| Crystal | Symmetry | Functional | Interband contribution to ε_2 at 3 eV | Interband contribution to ε_2 at 5 eV |
|---|---|---|---|---|
| SrYS2 | No. 166 | r2SCAN | 0.52 | 3.4 |
| Mg3Rh2PtZn3 | No. 189 | r2SCAN | 12 | 7.0 |
| Ca2Rh3IrSi4 | P-4m2 | r2SCAN | 9.4 | 5.5 |
| Mg4In4Ga | No. 139 | r2SCAN | 4.5 | 1.1 |